Simulation summary

W2S5 in P1 by r2SCAN+rVV10 => E_form -0.8 eV/atom
Fe17ZnMg6O31N in P1 by r²SCAN => shear modulus G 75 GPa, E-modulus 197 GPa
Ca2MnAl3 in P63/mmc, double counting: fixed, bands: pbesol, kelvin: 600 by PBEsol+DMFT at 600 K with a fixed double counting, paramagnetic => charge gap of the paramagnetic DMFT solution 0.0 eV, largest PM-state long-lived site magnetic moment along one axis calculated with DMFT 3.24 μ_B, largest unscreened (instantaneous) local moment along one axis within DMFT 3.43 μ_B
BaCaSi in P-62m, (11-21) surface by r²SCAN => E_surf 0.7 J/m²
Cr6Ti6Ge5Sb in P-62m, double counting: fixed, kelvin: 600 by PBEsol+DMFT at 600 K with a fixed double counting => share of the density of states projected onto magnetic ions at the poorer gap edge in dynamical mean-field theory (0 if there is no gap or a wide band sets it) 0.00 %
MoAu2CO6 in P-1 by r2SCAN+rVV10 => E_form -1.2 eV/atom
Mn9FeZnAl4B10 in Amm2, double counting: fixed, bands: r2scan, kelvin: 600 by r2SCAN+DMFT at 600 K with a fixed double counting, paramagnetic => charge gap of the paramagnetic DMFT solution 0.0 eV, largest PM-state long-lived site magnetic moment along one axis calculated with DMFT 0.67 μ_B, largest unscreened (instantaneous) local moment along one axis within DMFT 1.82 μ_B
Nb2V4InSn in P4/mmm by r²SCAN => max. atomic moment 2.09 μ_B, magnetisation μ0M 0.00 T, magnitude of the spin polarization at the Fermi level 0.00 %, magnetic energy difference ΔE = E_other − EFM (lowest-energy other order) -283 meV per magnetic atom